Task: estimate the transition-state theory on rev-vdW-DF2//r2SCAN+rVV10 result for bis(ethylcyclopentadienyl)ruthenium adsorbed on bare amorphous HfO2 (1.19 nm² cell) (remark: this method missed its lab check on desorption; crowded by its periodic images; one patch of a glass that a learned potential made).
Answer: Arrhenius parameter E_a of molecular desorption at 250 °C 1.13 eV, log10(k_des/s⁻¹) for molecular desorption at 150 °C 4.1, log10(k_des/s⁻¹) for molecular desorption at 250 °C 6.7, log10(k_des/s⁻¹) for molecular desorption at 350 °C 8.4 and log10(k_des/s⁻¹) for molecular desorption at 450 °C 9.6

Task: estimate the transition-state theory on rev-vdW-DF2//r2SCAN+rVV10 result for tris(tert-butoxy)(hydroxy)silane adsorbed on a full inhibitor layer of (dimethylamino)trimethylsilane (bound by SiMe3(NMe2) → SiC5H14N* + ½ H2; 2.0 per nm²), less one molecule per cell, on pristine W(110) (1.48 nm² cell) (remark: not checked against measurements; with estimated vibrations).
Answer: Arrhenius parameter E_a of molecular desorption at 250 °C 1.14 eV, log10(k_des/s⁻¹) for molecular desorption at 150 °C 6.0, log10(k_des/s⁻¹) for molecular desorption at 250 °C 8.7 and log10(k_des/s⁻¹) for molecular desorption at 350 °C 10.4